First-principles data

Compound	Case	Theory	Remark	E_t − E_v (+3/+1), ZnO [eV]
Sn on Zn's site with added H near the interface of amorphous Al2O3 on ZnO(11-20)	2.3 Å deep in ZnO, measured from interface 1	HSE	one site in one model; this method missed its lab check	2.33